Simulation summary

Calculations on LiRh2Ge (Fm-3m) with r²SCAN yield a K_0 of 188 GPa.

With r²SCAN+rVV10, we obtain for KSbSe2 (P-1) a K_0 of 21 GPa.

Calculations on Zr2Hf2C3 (C2/m) with r²SCAN yield a K_0 of 185 GPa.

With r²SCAN+rVV10, we obtain for Mo11Hf6PdO48 (Cm) a K_0 of 38 GPa.